First-principles data

formula, space group, system, method, result
AuMgSc2, Fm-3m, -, DFT-PBEsol, B0 83 GPa
Al2As5Ga2In, I-4m2, -, DFT-PBEsol, cell volume per atom 23.8 Å3/atom
Si5Sn, Imm2, -4.5% axial strain in the [001] direction, DFT (LDA), cell volume per atom 21.5 Å3/atom
GeMg2P4Sn, I-4, -, DFT-r2SCAN, mh* (harmonic average over directions) 0.337 m0; G_VRH 32.52 GPa; isotropic Young's modulus in the Voigt–Reuss–Hill (VRH) scheme 84.06 GPa; ω_max(Γ) of the simulation cell 382.1 cm⁻¹; excess enthalpy over a mechanical mixture of I-42d MgGeP2 and I-42d MgSnP2 4.666 meV atom⁻¹; polycrystalline Poisson's ratio ν (Hill average) 0.292